DFT results

When VCr3As4 (P2/m) is calculated with r2SCAN, the formation energy from the elements is -0.5 eV/atom.

When Ca3Pd5Al2 (P4/mbm) is calculated with r2SCAN, the formation energy from the elements is -0.7 eV/atom.